With r2SCAN+rVV10, we obtain for single Pb atom on freestanding 1T-SnS2 monolayer with one S vacancy in the top S layer (landing site when arriving from above) (remark: this method missed its lab check) an atom height above the monolayer mid-plane of 2.63 Å. With r2SCAN+rVV10, we obtain for one V atom on free-standing monolayer h-BN with a 21.8° tilt boundary of pentagons and heptagons, with N-N bonds (at the transition state for passing through) an atom height above the monolayer mid-plane of 2.19 Å, an atoms-in-molecules (AIM) charge on V of 0.35 e, a site-projected moment of V (Hirshfeld scheme) of 4.22 Bohr magnetons, a total spin magnetic moment of 5 Bohr magnetons, a shortest V-N distance of 2.12 Å and a ΔE_def(sheet) of 0.91 eV. Calculations on single Zr atom on freestanding 1T-PtS2 monolayer with one S vacancy in the top S layer (landing site when arriving from above) with r2SCAN+rVV10 (remark: this method missed its lab check) yield an atom height above the monolayer mid-plane of 1.34 Å. Calculations on single Re atom on free-standing monolayer 1H-MoTe2 with one Te of the top layer substituted by O (saddle-point geometry for through-sheet diffusion) with r2SCAN+rVV10 yield an atom height above the monolayer mid-plane of -1.34 Å, an atoms-in-molecules (AIM) charge on Re of 0.08 e, a site-projected moment of Re (Hirshfeld scheme) of 0.21 Bohr magnetons, a total spin magnetic moment of 1 Bohr magnetons, a shortest Re-Mo distance of 2.18 Å and a shortest Re-Te distance of 2.56 Å. Calculations on one Cl atom interacting with a free-standing 1H-WSe2 monolayer containing one V_Se on its top face (final site for approach from above) with r2SCAN+rVV10 yield an elevation above the sheet's mid-plane of 1.56 Å, a partial charge on Cl (Bader) of -0.58 e, a magnetic moment in the PAW sphere of Cl of 0.03 Bohr magnetons, a nearest-neighbor distance from guest Cl to sheet W of 2.48 Å, a maximum displacement of the membrane atoms of 0.22 Å and a net magnetic moment of 1 Bohr magnetons.